Calculated properties

CeTh7O16 (space group C2/m) was studied in r2SCAN, of the electrons alone, at long wavelengths, where its optical birefringence equals 0.012 and its optical refractive index equals 2.196.

Within DFT (r2SCAN), MoGeSi (space group P4/mmm) is found to have a heat of formation of -0.26 eV per atom.